First-principles data

formula, space group, functional, ΔHf [eV per atom]
SiB39P40, P-4, r2SCAN+rVV10, -0.5